Calculated properties

We ran GGA-PBE on NaScGe2O6 in #15 and found that its ΔEf is -2.2 eV atom⁻¹.
When AgBiO2 in #15 is calculated with r²SCAN, the ΔEf is -0.8 eV atom⁻¹.
We ran r2SCAN+rVV10 on AgPbSeF in #166 and found that its ΔEf is -1.1 eV atom⁻¹.
When AuSiP in #198 is calculated with r²SCAN, the ΔEf is 0.0 eV atom⁻¹.